DFT results

compound & symmetry & system & method & remark & result \\
\hline
GeSb2Se2Te2 & R-3m & (0001) surface, 13.0 Å film & DFT-PBEsol & - & ionization energy 4.25 eV \\
CaSrK5P3 & I-4m2, no. 119 & - & PBEsol+D3(BJ) & doubtful: it includes the strain energy of another functional's geometry & energy of mixing from K5Ca2P3 and K5Sr2P3 in the I4/mmm structure 6.111 meV/atom \\